Computed values

## Ir5Re (space group Cmmm, no. 65)
revTPSS results
DOS within ~0.4 eV of EF: 0.762 states/eV per atom